SnGe₂SiO₈ in C2 by DFT (PBE) (remark: doubtful: it includes the strain energy of another functional's geometry) -> energy of mixing from Ge3SiO8 and Sn3SiO8 in the C2 structure 27.2 meV/atom